DFT results

Calculations on Ru2Si on Si(001) with r²SCAN yield an interface energy of 0.0405 J/m².
With r²SCAN, we obtain for the Ba/SiGe(100) contact an interface energy of -0.774 J/m².
With r²SCAN, we obtain for the Ti₂AlC/AlGaSb₂(110) contact an interface energy of 0.776 J/m².
With r²SCAN, we obtain for PdGe on Ge(111) an interface energy of 0.933 J/m².